Simulation summary

Formula, System, Functional, Remark, Activation barrier (from the adsorbed state) [eV], Transition-state energy (relative to the separated reactants) [eV], Reverse barrier (from the adsorbed products) [eV], "Overall barrier (largest rise from any state to a later one, desorption included) [eV]"
H-covered InP(001)-2×2, "reaction GaCl3(g) + H* → GaCl2* + HCl(g) (exchange with a surface group; the molecule's Cl atom bonds to the surface group's H atom, and the rest of the molecule stays on the surface) at a surface P atom, one H on each dimer, 1.39 nm² cell", rev-vdW-DF2//r²SCAN+rVV10, not checked against measurements; the saddle may be that of another motion, 1.67, -0.01, 0.09, 1.93